Calculated properties

Crystal & Space group & Method & Result \\
\hline
Co-Ni-Cu compound Co4Ni3Cu & Pmmm, orthorhombic & EAM (force field) & B0 174 GPa \\
Zr-Zn compound ZrZn3 & Pm-3m, cubic & GGA-PBE & B0 96 GPa \\
ordered Cd0.25Hg0.75S0.75Se0.25 & Amm2, orthorhombic & PET-MAD-S 1.6 (machine-learned potential) & formation energy -0.37 eV per atom \\
gold indium arsenide AuInAs2 & P4/mmm, tetragonal & SevenNet-l3i5 (machine-learned potential) & formation energy 0.23 eV per atom \\